Simulation summary

| crystal | space group | system | functional | remark | result | lab value |
|---|---|---|---|---|---|---|
| Pb2 S1 Se1 | #123 | +0.75% (001) biaxial strain | LDA | - | V/N 27 Å³ per atom | - |
| carbon diselenide | #136 | p = 2 GPa, P41212 before relaxation | r2SCAN+rVV10 | doubtful: it includes the strain energy of another functional's geometry | enthalpy relative to the P42/mnm phase -5.25 meV/atom | - |
| Au1 Cu4 | #139 | - | PBEsol | - | ΔHf 0.0 eV per atom | - |
| Ga5 Hf4 Zn2 | #10 | - | PBEsol | - | ΔHf -0.4 eV per atom | - |
| Al6 Bi1 Ga2 P6 Sb1 | #8 | 1.5 GPa | r2SCAN | doubtful: the average over energy may be far from the value at the Fermi level itself, and can even change the other way | electronic DOS in a window of about ±0.4 eV centered on the Fermi energy 0.076 states/eV per atom | - |
| Ba2YFe3O8 | P4/mmm | -1.5% biaxial strain in the (100) plane | r2SCAN | - | electronic DOS in a window of about ±0.4 eV centered on the Fermi energy 0.187 states/eV per atom; spin polarization near EF -48.49 %; largest atomic spin magnetic moment 4.030 μB; strain-induced change in total energy 3.108 meV/atom; average in-plane stress (tensile positive) -2.915 GPa | unstrained Ba2YFe3O8 (P4/mmm): ordered moment 3.8 μB (for Fe, 10 K, neutron diffraction) |
| Co5 Ir1 | #123 | - | PBEsol | - | electronic DOS in a window of about ±0.2 eV centered on the Fermi energy 1.336 states/eV per atom; spin polarization near EF -37.44 %; largest atomic spin magnetic moment 1.655 μB; mL (most magnetic element) 0.063 μB | - |
| In2 N1 Sb1 | #160 | +4.5% [0001]/[11-20] shear strain | PBEsol | - | electronic DOS in a window of about ±0.2 eV centered on the Fermi energy 0.383 states/eV per atom; ⟨vF⟩ 4.910 10⁵ m/s; strain-induced change in total energy 1.076 meV/atom; shear stress τ 0.324 GPa | - |
| TaRu5Si4 | P4/mmm | - | SOGGA | - | ΔHf -0.7 eV per atom | - |
| Co1 Nb1 Se2 | #115 | +1.2% (001) biaxial strain | HSEsol | - | magnetization M 0.2 μB/atom | - |
| Co1 Cu3 Ni1 | #44 | +1.8% [001]/[010] shear strain | PBEsol+DMFT | - | long-time d-shell moment in the paramagnet (maximum over sites) 1.237 μB; instantaneous d-shell moment (maximum over sites) 1.687 μB; effective mass enhancement 3.467 | - |
| Cu1 Sn2 Te3 | #71 | under uniaxial strain of +3.6% in the [100] direction | LDA | - | electronic DOS in a window of about ±0.2 eV centered on the Fermi energy 0.432 states/eV per atom | - |
| In3 S4 | #227 | - | TASK | - | electronic DOS in a window of about ±0.4 eV centered on the Fermi energy 0.335 states/eV per atom | - |
| RbFeCl3 | Pm-3m | +0.75% uniaxial strain along [001] | r2SCAN | doubtful: the cell isn't fully relaxed | magnetization M 0.0 μB/atom | - |
| Li3 P1 S1 Se3 | #8 | - | PBEsol | - | effective mass of electrons 1.19 m0 | - |
| Cu1 Ni1 Rh1 Ru1 | #35 | - | PBEsol | - | electronic DOS in a window of about ±0.2 eV centered on the Fermi energy 1.455 states/eV per atom; ⟨vF⟩ 2.584 10⁵ m/s | - |